Calculated properties

Q: What does r2SCAN give for the N-for-O substitution with H introduced near the bixbyite In₂O₃(001)/amorphous Al₂O₃ heterointerface (located in bixbyite-type In₂O₃ at a distance of 2.5 Å from interface 1) (remark: one site in one model; a metastable level in HSE06; the passivant doesn't stay bonded at the defect; the same calculation in HSE06 missed its lab check)?
A: The ε(+4/+3) relative to the valence band maximum of bixbyite In₂O₃ is 0.58 eV and the ε(+3/+2) relative to the valence band maximum of bixbyite In₂O₃ is 0.73 eV.